Computed values

We ran vdW-DF-C09 on NiAs-type SnCu and found that its N(E) within ~0.4 eV of EF is 0.333 states/eV per atom.